DFT results

Formula	Symmetry	Case	Method	Remark	Result
amorphous TiSi	-	without spin	PBEsol on rescaled r²SCAN cells	not checked against measurements; a learned potential made the glass	mass density 4.28 g/cm³
calcium- and silicon-codoped wurtzite Al<sub>0.67</sub>Sc<sub>0.33</sub>N, with 8.33% and 8.33% of cation sites occupied, respectively	-	zero stress, one Al<sub>24</sub>Sc<sub>16</sub>Si<sub>4</sub>Ca<sub>4</sub>N<sub>48</sub> special quasirandom structure (SQS)	r²SCAN+rVV10	-	mass density 3.355 g/cm³; effective polar phonon wavenumber perpendicular to c 576 1/cm; effective polar phonon frequency parallel to c 467 1/cm
calcium-doped HfO<sub>2</sub>, monoclinic P21/c polymorph, 3.12% cation-site substitution, 1.56% of O sites vacant as compensation	-	in-plane lattice fixed to the polar phase's (111) plane at +3% biaxial strain, most stable orientation of this phase, one Hf<sub>31</sub>CaO<sub>63</sub> special quasirandom structure	r²SCAN+rVV10	-	mass density 10.111 g/cm³; ω<sub>eff</sub> of the polar phonons 333 1/cm
lithium- and boron-codoped wurtzite ZnO, with 25% and 25% of cation sites occupied, respectively	-	zero stress, one Zn<sub>24</sub>Li<sub>12</sub>B<sub>12</sub>O<sub>48</sub> special quasirandom structure (SQS)	r²SCAN+rVV10	-	mass density 4.409 g/cm³; effective polar phonon wavenumber perpendicular to c 473 1/cm; effective polar phonon frequency parallel to c 371 1/cm
polar orthorhombic (Pca21) HfO2 with Gd on 6.25% of the cation sites, Ce on 3.12% of the cation sites and compensating vacancies on 1.56% of the O sites	-	stress-free, one quasi-random Hf29Gd2CeO63 cell	r²SCAN+rVV10	-	mass density 10.195 g/cm³; ω<sub>eff</sub> of the polar phonons 298 1/cm
monoclinic (P21/c) ZrO2 with Ga on 3.12% of the cation sites and Nb on 3.12% of the cation sites	-	stress-free, one quasi-random Zr30GaNbO64 cell	r²SCAN+rVV10	-	mass density 5.844 g/cm³; ω<sub>eff</sub> of the polar phonons 345 1/cm
solid Zn(C10H20N3S2)2 (C10H20N3S2 has SMILES CCN(CC)C(=S)N=C([S-])N(CC)CC)	-	crystal of discrete molecules packed in P21/c, 4 f.u. in the primitive cell	rev-vdW-DF2	-	ρ 1.355 g/cm³; lattice parameter (unique axis) 11.570 angstrom
erbium-doped tetragonal Hf<sub>0.5</sub>Zr<sub>0.5</sub>O<sub>2</sub> (space group P42/nmc) with Er on 6.25% of its cation sites and compensating vacancies on 1.56% of its O sites	-	zero stress, one Hf<sub>15</sub>Zr<sub>15</sub>Er<sub>2</sub>O<sub>63</sub> special quasirandom structure (SQS)	r²SCAN+rVV10	-	mass density 8.382 g/cm³; ω<sub>eff</sub> of the polar phonons 202 1/cm
wurtzite Al0.75Sc0.25N with B on 2.08% of the cation sites	-	stress-free, one quasi-random Al35Sc12BN48 cell	r²SCAN+rVV10	-	mass density 3.375 g/cm³; effective polar phonon wavenumber perpendicular to c 620 1/cm; effective polar phonon frequency parallel to c 516 1/cm
molybdenum nitride (Mo<sub>2</sub>N)	I4<sub>1</sub>/amd, #141	randomly distributed substitutional Cl on N sites, concentration 19% on the nitrogen sublattice, 6.2 per 100 sites overall	GGA-PBEsol	the perfect host distorts too; even the perfect host changes shape in PBEsol, so it may not keep this structure; a cell changed shape, which a film might not allow; not fully relaxed	ρ 9.28 g/cm³; volumetric strain with respect to the ideal crystal with an equal number of sites (error bar of at least 0.5 percentage points) 5.3 %
Al-Nb compound Al<sub>3</sub>Nb	I4/mmm, #139	anti-site disordering, D0₂₂-type, Bragg-Williams order parameter 0.75, ordered: 1, random: 0	GGA-PBEsol	-	ρ 4.50 g/cm³; volumetric strain with respect to the ideal crystal with an equal number of sites (error bar of at least 0.5 percentage points) 2.3 %
lanthanum-doped wurtzite GaN (16.7% of cation sites)	-	(0001) layer biaxially strained by +3%, one Ga<sub>40</sub>La<sub>8</sub>N<sub>48</sub> quasirandom cell, no configurational averaging	r²SCAN+rVV10	-	mass density 6.009 g/cm³; effective polar phonon wavenumber perpendicular to c 425 1/cm; effective polar phonon frequency parallel to c 408 1/cm
tetragonal (P42/nmc) HfO2 with Si on 6.25% of the cation sites	-	clamped to the polar phase's (001) plane at -3% biaxial strain, in its own lowest orientation, one quasi-random Hf30Si2O64 cell	r²SCAN+rVV10	the tetragonal cell is distorted, and is tetragonal only on average	mass density 10.286 g/cm³; ω<sub>eff</sub> of the polar phonons 263 1/cm
tetragonal (P42/nmc) ZrO2 with uncompensated vacancies on 1.56% of the O sites	-	stress-free, Zr32O63 cell	r²SCAN+rVV10	-	mass density 6.080 g/cm³; ω<sub>eff</sub> of the polar phonons 211 1/cm
boron-doped wurtzite AlN (16.7% of cation sites)	-	(0001) layer biaxially strained by +3%, one Al<sub>40</sub>B<sub>8</sub>N<sub>48</sub> quasirandom cell, no configurational averaging	r²SCAN+rVV10	-	mass density 3.192 g/cm³; effective polar phonon wavenumber perpendicular to c 606 1/cm; effective polar phonon frequency parallel to c 598 1/cm
tetragonal (P42/nmc) ZrO2 with Be on 3.12% of the cation sites and compensating vacancies on 1.56% of the O sites	-	clamped to the polar phase's (001) plane at 0% biaxial strain, in its own lowest orientation, one quasi-random Zr31BeO63 cell	r²SCAN+rVV10	the tetragonal cell is distorted, and is tetragonal only on average	mass density 5.882 g/cm³; ω<sub>eff</sub> of the polar phonons 215 1/cm